DFT results

Compound	Symmetry	System	lab value	Theory	Remark	Result
CaInSb	Cmcm	-	-	vdW-DF-cx	-	net magnetic moment μ 0.00 Bohr magnetons per atom
barium pyroborate	P21/c	-	-	r2SCAN	-	shear modulus 21 GPa; Young's modulus 58 GPa
gadolinium nickel telluride (Gd6NiTe2)	P-62m	plane: (0 0 1), along: 1 0 0	-	PBEsol	-	ideal shear strength 6.0 GPa; shear strain at peak stress 20 %
intermetallic Y3Pd	Pnma	-	-	r2SCAN	-	cell volume per atom 28.3 Å³/atom
Ca3LaCr2Ti2O12	P1	-	-	r2SCAN	-	shear modulus 107 GPa; Young's modulus 271 GPa
erbium nickel silicide (Er3NiSi3)	C2/m	-	-	r2SCAN	-	cell volume per atom 19.0 Å³/atom
MgSeO4	Pnma	-	-	HSE06	-	calculated E_gap 5.63 eV
titanium tantalum silicide (Ti2TaSi2)	P4/mbm	-	-	r2SCAN+DMFT at 600 K with a fixed double counting, paramagnetic	-	PM-state E_gap (DMFT) 0.0 eV; m*/m_band (DMFT) 1.10; coefficient of the T-linear electronic heat capacity per formula unit in DMFT 5.2 mJ/(mol K²); max. local √⟨m_z²⟩ (DMFT) 1.60 μB; DMFT long-time local moment along one axis in the paramagnetic state, maximum over sites 0.10 μB
Co2Si	Pnma	double counting: fixed, bands: pbesol, kelvin: 600	Co2Si (Pnma): band gap 0 eV (metallic, no gap)	PBEsol+DMFT at 600 K with a fixed double counting, paramagnetic	-	PM-state E_gap (DMFT) 0.0 eV; m*/m_band (DMFT) 1.58; coefficient of the T-linear electronic heat capacity per formula unit in DMFT 14.6 mJ/(mol K²); DMFT long-time local moment along one axis in the paramagnetic state, maximum over sites 0.29 μB; max. local √⟨m_z²⟩ (DMFT) 1.41 μB
copper titanium sulfide (CuTi5S10)	P-1	-	-	r2SCAN	-	cell volume per atom 18.4 Å³/atom
cesium indium hydride (CsInH4)	I41/amd	-	-	r2SCAN	-	theoretical gravimetric H2 release capacity 1.60 %
double perovskite Ca2GdTaO6	-	-	-	r2SCAN	-	ΔHf -3.43 eV atom⁻¹
Zn2SeS	R3m	-	-	r2SCAN	-	shear modulus 33 GPa; Young's modulus 85 GPa
Sc4TaN5	Immm	-	-	r2SCAN	-	ΔHf -2.03 eV atom⁻¹
cobalt gallium germanide (Co4Ga3Ge)	R3	(2-1-13) facet	-	r2SCAN	-	surface energy 1.63 J m⁻²
intermetallic AuGa	Pnma	-	-	r2SCAN	-	shear modulus 28 GPa; Young's modulus 76 GPa
(10-1) ZnAl2Se2S2 surface	C2	-	-	r2SCAN	-	surface energy 0.62 J m⁻²
indium molybdenum fluoride (InMoF6)	R-3	-	-	r2SCAN+U	-	bulk modulus B0 24 GPa
yttrium molybdenum oxide (Y2MoO6)	I-42m	-	-	HSE06	-	calculated lowest direct bandgap 5.24 eV
barium zirconium nitride (BaZrN2)	P4/nmm	-	-	AFQMC on cohesion (with the RPA's size correction)	-	cohesive energy from auxiliary-field quantum Monte Carlo 5.87 eV atom⁻¹; fraction of the cohesive energy due to electron correlation 43 %
LaFeGe2O7	P21/c	-	-	r2SCAN+U	-	shear modulus 54 GPa; Young's modulus 143 GPa
intermetallic CaTi3Bi4	Fmmm	-	-	r2SCAN	-	ΔHf -0.47 eV atom⁻¹
LiRh	P-6m2	-	-	r2SCAN	the magnetic order is undecided	net magnetic moment μ 0.00 Bohr magnetons per atom
silver tin arsenide (AgSn2As3)	Cc	-	-	HSE06 with spin-orbit coupling	-	calculated E_gap 0.00 eV